* the gas-phase ion-pair formation e⁻ + CuCl(CNMe) → Cu(CNMe)⁺ + Cl⁻ + e⁻, CNMe: methyl isocyanide: r²SCAN-D4//ωB97X-D3(BJ) (remark: not checked against measurements) thermodynamic threshold energy at 0 K 7.55 eV
* hydroxylated hexagonal La2O3(0001), with 10.0 OH per nm², etch step *La + *OH + HBr(g) → *La-Br + H2O(g) (HBr turning OH into H2O), A = 1.20 nm² per surface cell: HSE06-D3(BJ)//r²SCAN+rVV10 (remark: not checked against measurements; a better way to the gas may need less; the surface has many forms, and lower ones may exist; the surface is metastable, as it has a lower form) reaction energy of the product desorption step 0.36 eV
* one carbon atom introduced into the amorphous Ti$_{42}$Si$_8$N$_{50}$ structure, zero-point energy omitted, average of the model structures: PBEsol on rescaled r²SCAN geometries (remark: not checked against measurements; the glass itself settled at a saddle, which makes this unsure; a site's energy may be too low, if the glass itself settled; for H in metallic glasses such barriers are mostly above the measured ones; a learned potential made the glass) activation energy for diffusion 3.44 eV
* isolated Mg atom on defective free-standing ML 1H-WSe$_2$ (one V_Se, upper Se sublayer), adsorbed from below: r²SCAN+rVV10 (remark: this method missed its lab check) height relative to the layer mid-plane (negative below) -3.54 Å